Calculated properties

At the DFT (PBEsol) level, amorphous solid RhSi (melted and then quenched) (remark: not fully relaxed; a learned potential made the glass) shows a typical nearest-neighbor distance r_NN among Rh atoms of 2.80 angstrom, a Rh-to-closest-Si separation (typ.) of 2.35 angstrom and a typical nearest-neighbor distance r_NN among Si atoms of 2.60 angstrom.